formula, case, method, mean net Bader charge of Hf [e], mean net Bader charge of O [e]
polar orthorhombic (Pca21) HfO2, (101) film at -2% biaxial strain, r2SCAN+rVV10, 2.73, -1.36